Calculated properties

Zn<sub>2</sub>CdO<sub>3</sub> (#71)
functional: SCAN+rVV10
V/N: 10.8 A^3/atom